polar orthorhombic hafnia [Pca21, #29], Si interstitial (Si(i))
functional: DD-RSH-CAM
remark: the guest may have taken a host atom's site
nearest-neighbour distance dNN of Si (neighbour: Hf), charge -4: 2.46 Å